Computed values

chalcopyrite TlCuSe2, relaxed using the r2SCAN functional
functional: PBEsol + Boltzmann transport with a constant relaxation time
remark: the same calculation in r2SCAN missed its lab check on Hall coefficients for a constant mean free path; its Fermi surface is small, so slight doping could change this greatly; it has a gap, or nearly one, in some functional, so may be no metal
ordinary weak-field Hall coefficient at 295 K (negative if electron-like) (field along a): -513 ×10⁻¹⁰ m³/C
ordinary weak-field Hall coefficient at 295 K (negative if electron-like) (field along c): -584 ×10⁻¹⁰ m³/C
ordinary weak-field Hall coefficient at 295 K (negative if electron-like) (averaged over directions): -537 ×10⁻¹⁰ m³/C

β-Si3N4 [P63/m], point defect C_Si, 1×10²⁰ cm⁻³ defects in the -2 charge state, C displaced from the lattice site on relaxation, without phonon–carrier scattering
functional: PBEsol (partly with r²SCAN force constants) + T-matrix and Boltzmann transport
remark: the same calculation in r2SCAN missed its lab check on dopants that give free carriers; the defect's scattering is probably a little low; this method makes the pure crystal's conductivity far too high
lattice thermal conductivity at 300 K (perpendicular to c): 71.9 W/(m K)
lattice thermal conductivity at 300 K (along c): 130 W/(m K)

P42/mnm SnO2 with [W_Sn] = 1.7×10²¹ cm⁻³ (6.25% of Sn sites), regularly spaced neutral dopants, constrained to the pristine r2SCAN cell, no SO coupling
functional: LAK on r²SCAN geometries
remark: not checked against measurements; dopant states pin the Fermi level, so the carrier count is an estimate
Fermi level above the conduction band edge (undoped host with as many electrons in rigid bands): 0.870 eV
density of states at the Fermi level (undoped host with as many electrons in rigid bands): 1.2e+21 per eV per cm³

O vacancy near the interface of orthorhombic Hf0.5Zr0.5O2(100) on amorphous SiO2, 5.0 Å into the amorphous SiO2 from interface 1, total charge 0, reaction: Si-Si + H2O → Si-OH + H-Si
functional: r²SCAN
remark: one path at one site in one model; may include a change elsewhere in the stack; the products have a lower arrangement; the start differs between HSE06 and r2SCAN; not checked against measurements
reaction energy (final less initial state): -1.28 eV

SiO2/Si0.5Ge0.5(001) strained to Si, Si dangling bond (backed by two Si and one Ge, a model of the Pb1 centre) near the interface, 1.0 Å into the Si0.5Ge0.5 from interface 1, total charge 0, reaction: Si• + H2 → Si-H + H
functional: RPBE + transition-state theory with a kT/h prefactor
remark: one path at one site in one model; the same calculation in HSE06 missed its lab check
log10 of the zero-point-corrected forward rate per second (at 125 °C): -2.3
log10 of the zero-point-corrected forward rate per second (at 400 °C): 4.2
log10 of the zero-point-corrected reverse rate per second (at 125 °C): 10.4
log10 of the zero-point-corrected reverse rate per second (at 400 °C): 11.7

TaN(10-11) surface reaction CHCCH* → CHCC* + H* (ε phase, N-terminated slab)
functional: r²SCAN+rVV10//rev-vdW-DF2
remark: not checked against measurements
reaction energy (each species adsorbed separately): -0.25 eV

AlH(CH3)(a) → Al(CH3)(a) + H(a) on the Al-terminated (110) face of Al3Ti
functional: optB88-vdW//rev-vdW-DF2
remark: this method puts whole depositions too far uphill
reaction energy (each species adsorbed separately): 0.08 eV

an O vacancy holding one H in amorphous InGaZnO4 (cooled at 3 K/ps), mean over sites
functional: r²SCAN + transition-state theory
remark: a learned potential made the glass; not checked against measurements; in r2SCAN it would probably ionise first at some sites
log10 of the lowest-barrier hop's rate per second (charge +1, H moves among the metals, at 100 °C): -9.1
log10 of the lowest-barrier hop's rate per second (charge +1, H moves among the metals, at 250 °C): -2.6
log10 of the lowest-barrier hop's rate per second (charge +1, H moves among the metals, at 400 °C): 1.0

TiN [Fm-3m], I migration by the interstitial mechanism, at rest I takes a site of N and pushes that atom out
functional: PBEsol + harmonic transition-state theory on rescaled r²SCAN geometries and vibrations
remark: not checked against measurements; the small cell strains the interstitial, raising its energy; the small cell strains the saddle, raising its energy; a lower path may have been missed; most of the impurity would be trapped at vacancies, so a measured diffusivity would be lower
log10 of the diffusivity in m²/s (100 °C): -60.7
log10 of the diffusivity in m²/s (400 °C): -36.7
log10 of the diffusivity in m²/s (800 °C): -25.6
activation energy of diffusion (Arrhenius slope at 400 °C): 3.99 eV
log10 of the diffusion prefactor D0 in m²/s (400 °C): -6.8

overlayer of SiF on Si-terminated TiSi(210) (b < c < a setting), simulation cell of 0.97 nm² in the surface plane
functional: rev-vdW-DF2
remark: not checked against measurements; lies above a mixture of thinner and denser layers in rev-vdW-DF2
mean formation energy per adsorbate (4.1 per nm², against HF(g), SiH4(g) and H2(g)): -1.48 eV

wurtzite ZnO [P63mc], vacancy of Zn, in its lowest form at each charge
functional: r²SCAN
remark: not checked against measurements
relaxation volume (charge -2, Fermi level at the valence band top): -0.1 Å³
relaxation volume (charge -2, Fermi level at the conduction band bottom): -3.4 Å³
slope of the formation energy with tensile biaxial strain in the (001) plane (charge -2, Fermi level at the valence band top): -5 meV/%
slope of the formation energy with tensile strain under uniaxial stress along [100] (charge -2, Fermi level at the valence band top): -1 meV/%

the hcp Ru(0001) / 4 atomic planes of bcc Ta(110) / fcc Rh(111) junction, listed from the bottom up, matched at 11:9:11 surface cells, strained by up to 0.3%, each crystal's close-packed rows turned from the last one's by 5° then 5°
functional: GGA-PBEsol
remark: the same calculation in r2SCAN missed its lab check; an idealized interface
work of adhesion (between the lower Ru and the Ta): 5.50 J/m²
work of adhesion (between the Ta and the upper Rh): 5.74 J/m²

amorphous SiO2 with 4.1 OH/nm², reaction O-H* + TaCl5 → O-TaCl4* + HCl at a full inhibitor layer of (dimethylamino)trimethylsilane (bound by SiMe3(NMe2) + H* → SiC3H9* + C2H7N; 2.8 per nm²), 1.45 nm² supercell, gas pressure 10 Pa
functional: transition-state theory on optB88-vdW//r²SCAN+rVV10
remark: not checked against measurements; one patch of a glass that a learned potential made; the slab has a lower form; with estimated vibrations
log10 of the net rate per site in s⁻¹, ignoring competing reactions (250 °C): -13.0
log10 of the net rate per site in s⁻¹, ignoring competing reactions (400 °C): -9.8
log10 of the net rate per site in s⁻¹, ignoring competing reactions (550 °C): -7.7

rutile TiO2 with 1 Al for Ti and 1 interstitial H in 8 formula units, lowest arrangement found, (001) film at 0% biaxial strain, space group P1, the ideal rutile cell's axes a ≤ b, single domain at 0 K and fixed strain
functional: GGA-PBEsol
remark: the same calculation in r2SCAN+rVV10 missed its lab check; undoped rutile TiO2 comes out much too soft
lowest principal static permittivity: 79.9
middle principal static permittivity: 94.9
highest principal static permittivity: 185

2H-MoSe2:Re (P63/mmc, 12.5% Mo-site substitution, [Re] = 2.0×10²¹ cm⁻³), layered bulk crystal, periodic neutral dopants, pristine r2SCAN+rVV10 cell, no SOC
functional: TASK on r²SCAN+rVV10 geometries
remark: not checked against measurements
shift of the valence band edge on doping (aligned at the host's cores): -0.094 eV
spectral weight kept by the valence band edge: 96 %
share of the valence band edge on Re: 5.8 %
spin splitting of the valence band edge (minority minus majority): 0.078 eV
shift of the conduction band edge on doping (aligned at the host's cores): -0.093 eV
spectral weight kept by the conduction band edge: 82 %

pristine InP(110) after adsorption of 8.2 HF/nm², lateral cell area of 1.47 nm²
functional: r²SCAN+rVV10
remark: a rebuilt layer, which a real surface needn't reach; from a provisional projection
mean ICOHP of the intact back bonds to In before the modification (lifted surface P bonded to 2 H of the added atoms): -5.06 eV
mean ICOHP of the intact back bonds to In after the modification (lifted surface P bonded to 2 H of the added atoms): -5.15 eV

gaseous Nb(NMe2)3, name: tris(dimethylamido)niobium
functional: ωB97M-V without VV10//ωB97X-D3(BJ)
remark: not checked against measurements
mean static electronic polarizability: 24.1 Å³

NiAl(110) slab with Al/Ni termination and an AlF adsorbate layer, simulation cell of 0.94 nm² in the surface plane
functional: RPBE//rev-vdW-DF2
remark: not checked against measurements; the surface itself rearranges
mean adsorption energy per adsorbate (negative if bound) (12.8 per nm²): -1.74 eV

the second transition state in the aqueous cleavage of the Si-O bond of SiF3-OGe(OH)3 (a cluster model of SiGe's oxide) by H3PO4, 3 further explicit waters, etchant at 1 mol/L, associative path; at this point: Si-O forms
functional: B3LYP-D4/C-PCM
Si-O distance (bond to the leaving group): 1.648 Å
magnitude of the imaginary frequency: 37 cm-1
Si-O distance (forming bond): 3.000 Å
angle between the forming bond and the bond to the leaving group: 173 degrees

CH2C(O)CHNCHO adsorbed on the Cu(111) surface
functional: rev-vdW-DF2
shortest bond from adsorbate C to surface Cu: 2.09 Å
shortest bond from adsorbate O to surface Cu: 1.97 Å
shortest bond from adsorbate N to surface Cu: 2.06 Å
longest C-C bond length within the adsorbate: 1.46 Å
longest C-O bond length within the adsorbate: 1.30 Å
longest C-N bond length within the adsorbate: 1.43 Å

a-InZnO (In:Zn = 1:1), 36 In atoms, defect-free quenched configuration #3
functional: r²SCAN
remark: such values missed their lab check, which had only other elements; a learned potential made the glass
mean size of the quadrupole coupling C_Q of ¹¹⁵In (over all): 196 MHz
mean size of the quadrupole coupling C_Q of ¹¹⁵In (over the 15 bonded to 5 O): 220 MHz
mean size of the quadrupole coupling C_Q of ¹¹⁵In (over the 21 bonded to 6 O): 179 MHz

gas-phase reaction SeEt2 + H2O → SeEt(OH) + C2H6
functional: transition-state theory on r²SCAN-D4//PBE0-D3(BJ)
remark: not checked against measurements; the barrier from the reactants' complex may be much higher
log10 of the rate per molecule in s⁻¹ under 100 Pa of the co-reactant (200 °C): -32.5
log10 of the rate per molecule in s⁻¹ under 100 Pa of the co-reactant (300 °C): -26.2
log10 of the rate per molecule in s⁻¹ under 100 Pa of the co-reactant (400 °C): -21.8

monoclinic HfO2 [P21/c], interstitial Ti, charge -1, spin 1/2, about C1 symmetry, nucleus: Hf with 7 O at 2.03 to 2.27 Å, 5.09 Å from the atom with the most spin
functional: DD-PBE0 on HSE06 geometries
net spin on the atom (in its Voronoi cell): 0.007 electrons

4H-SiC [P63mc], point defect Fe_Si, Wyckoff 2b site with 4 C neighbours, mean distance 1.89 Å, under the most favourable growth conditions, Δμ_Fe = -0.1 eV and Δμ_Si = -0.59 eV relative to the elemental phases
functional: r²SCAN with HSE06 band edges
remark: not checked against measurements
formation energy with Fermi level at valence band top (charge +2): 2.01 eV
formation energy with Fermi level at valence band top (charge +1): 2.36 eV
formation energy with Fermi level at valence band top (charge 0): 3.27 eV
formation energy with Fermi level at valence band top (charge -1): 4.69 eV
formation energy with Fermi level at valence band top (charge -2): 7.81 eV
formation energy with Fermi level in mid gap: 3.12 eV